When a neutral vacancy on the Se sublattice (V_{Se}) (site 2 of 4) in triclinic MgPb7Se8 [P-1] (32-atom cell) is calculated with r2SCAN, the mean outward relaxation of the nearest neighbours around the defect is -0.120 Å and the greatest distance moved by any host atom is 0.356 Å. When a neutral Ir-on-Rh antisite in BaRhIrSn2 [P4/nmm] (30-atom cell) is calculated with r2SCAN, the mean outward relaxation of the nearest neighbours around the defect is 0.004 Å and the greatest distance moved by any host atom is 0.005 Å. We ran r2SCAN on a neutral vacancy on the Sb sublattice (V_{Sb}) (site 4 of 8) in monoclinic ordered Ga0.125Al0.875Sb [Cm] (32-atom cell) and found that its mean outward relaxation of the nearest neighbours around the defect is -0.276 Å and its greatest distance moved by any host atom is 0.847 Å. When a neutral Sn vacancy in Cu2ZnSnS4 [P-42c] (32-atom cell) is calculated with r2SCAN, the mean outward relaxation of the nearest neighbours around the defect is -0.053 Å and the greatest distance moved by any host atom is 0.142 Å. We ran r2SCAN on a neutral In vacancy (site 2 of 2) in Pd12In3Sb [P4/mmm] (32-atom cell) and found that its mean outward relaxation of the nearest neighbours around the defect is -0.034 Å and its greatest distance moved by any host atom is 0.084 Å. We ran r2SCAN on a neutral vacancy on the Sc sublattice (V_{Sc}) in tetragonal ScAgSe2 [P-421m] (32-atom cell) and found that its mean outward relaxation of the nearest neighbours around the defect is 0.102 Å and its greatest distance moved by any host atom is 0.234 Å. We ran r2SCAN on a neutral vacancy on the As sublattice (V_{As}) (site 3 of 4) in triclinic In3Ga3P2As4 [P1] (24-atom cell) and found that its mean outward relaxation of the nearest neighbours around the defect is -0.197 Å and its greatest distance moved by any host atom is 0.665 Å. We ran r2SCAN on a neutral vacancy on the N sublattice (V_{N}) (site 4 of 6) in trigonal TaW2N3 [P3m1] (48-atom cell) and found that its mean outward relaxation of the nearest neighbours around the defect is 0.209 Å and its greatest distance moved by any host atom is 0.853 Å. We ran PBEsol on a neutral vacancy on the Sb sublattice (V_{Sb}) (site 2 of 3) in triclinic Ba2Sn2Sb3 [P-1] (28-atom cell) and found that its mean outward relaxation of the nearest neighbours around the defect is -0.433 Å and its greatest distance moved by any host atom is 1.061 Å. We ran r2SCAN on a neutral Ga-on-Cu antisite (site 2 of 2) in Cu6InGa [P-6m2] (24-atom cell) and found that its mean outward relaxation of the nearest neighbours around the defect is 0.029 Å and its greatest distance moved by any host atom is 0.103 Å. We ran HSE06 on a neutral Ca-on-W antisite defect (Ca_{W}) in orthorhombic Sr2CaWN4 [Pmn21] (32-atom cell) and found that its mean outward relaxation of the nearest neighbours around the defect is 0.376 Å and its greatest distance moved by any host atom is 0.506 Å. When a neutral vacancy on the As sublattice (V_{As}) (site 5 of 7) in monoclinic In6Ga2As7Sb [Cm] (48-atom cell) is calculated with r2SCAN, the mean outward relaxation of the nearest neighbours around the defect is -0.384 Å and the greatest distance moved by any host atom is 0.444 Å.